First-principles data

Compound	Space group	System	Functional	Remark	Result
tetragonal ordered PbHf₀.₅Ti₀.₅O₃	P4mm	-	GGA-PBE	-	calculated minimum vertical band gap 2.154 eV
Pb2ZrRuO6	P4/mmm	-	GGA-PBEsol	doubtful	average volume per atom 13.2 Å³ per atom
monoclinic InSe	-	-	PET-OMAD-S+D3(BJ) (machine-learned potential)	doubtful: it relaxed to a cell whose proportions differ from the given one's by over 8%	lowest optical-branch frequency at the BZ center (negative for an imaginary mode) 43.05 cm^-1
hexagonal ordered Si₀.₅Ge₀.₅	P-6m2	-0.8% [11-20] uniaxial strain	Tersoff (force field)	-	lowest optical-branch frequency at the BZ center (negative for an imaginary mode) 84.61 cm^-1
trigonal InAl₅N₅As	P3m1	-	MACE-MPA-0 (machine-learned potential)	-	formation energy -0.92 eV atom⁻¹
trigonal ordered Mo₀.₇₅W₀.₂₅S₁.₂₅Se₀.₇₅	P3m1	-	HSE06@PBE	-	calculated band gap 1.05 eV
α-LiAlO2	R-3m	at 12 GPa	PBE+D3(BJ)	-	CBM effective mass 0.55 mₑ
Al₅InTe₃Se₃	-	isolated sheet, biaxially strained in plane by +2%	HSE06@PBE	doubtful	EA 3.56 eV
orthorhombic TiTa	Cmmm	-	GGA-PBEsol	-	formation energy 0.06 eV atom⁻¹
trigonal Hf₃V₃Al₆C₁₀	P-3m1	-	GGA-PBEsol	-	density of states N(E) averaged over approximately EF ± 0.4 eV 0.225 states/eV per atom
monoclinic ordered Sn₀.₇₅Ge₀.₂₅O₂	C2/m	-	PBE0@PBE	-	calculated minimum vertical band gap 3.421 eV
monoclinic SnZnSi₂O₆	C2/c	ε_biax = +0.75% in the (100) plane	GGA-PBEsol	-	CBM effective mass 1.05 mₑ